First-principles data

formula; space group; theory; remark; result
CsH2PO4; P21/m; revPBE+D3(BJ); -; m_e* 0.48 m_0
Cr3SnO; #115; PET-OMat-S (machine-learned potential); doubtful; "VRH shear modulus G 19.89 GPa; VRH Young's modulus 53.73 GPa; c11 73.69 GPa; c12 51.36 GPa; c13 54.97 GPa; c33 69.45 GPa"